First-principles data

- HfZrO4 (Cmmm), In on Hf's site: DFT-HSE06 displacement of the In atom from the lattice site (charge +1) 0.20 Å